First-principles data

[LAK on r2SCAN geometries] Si3Ge in the P-4m2 structure with 0.694% substitution of Si by Al (2.5×10²⁰ cm⁻³), ordered alloy, periodic array of neutral dopants, site beside 2 Si and 2 Ge, at the undoped r2SCAN lattice, site symmetry mm2, no spin-orbit coupling (remark: not checked against measurements): computed band gap of the undoped host = 0.929 eV
[LAK on r2SCAN geometries] hexagonal SiC (4H, P6₃mc) containing 3.8×10²⁰ Ge atoms/cm³ in place of 0.781% of the Si atoms, periodic neutral impurity centers of 3m symmetry, hexagonal site with a first shell of 4 C, pristine r2SCAN lattice vectors, non-SOC calculation (remark: not checked against measurements): computed band gap of the undoped host = 3.008 eV
[TASK on r2SCAN geometries] InAs (F-43m) at 6.25% Be occupancy of the In site (1.1×10²¹ Be atoms per cm³), periodically arranged neutral impurities, cell dimensions from r2SCAN+rVV10 for the undoped crystal, no spin-orbit interaction (remark: not checked against measurements): computed band gap of the undoped host = 0.654 eV
[DFT (r2SCAN)] InAs (F-43m) at 6.25% Zn occupancy of the In site (1.1×10²¹ Zn atoms per cm³), periodically arranged neutral impurities, cell dimensions from r2SCAN+rVV10 for the undoped crystal, no spin-orbit interaction (remark: not checked against measurements): computed band gap of the undoped host = 0.134 eV
[LAK on r2SCAN geometries] As-doped Si (Fd-3m, 3.9×10²⁰ cm⁻³, 0.781 at.% substitutional As), neutral dopants on a regular lattice, r2SCAN cell of the dopant-free crystal, SOC off (remark: not checked against measurements): computed band gap of the undoped host = 1.136 eV